{"compound": "CuCoP", "space_group": "P-62m", "method": "GGA-PBE", "E_f [eV per atom]": -0.1}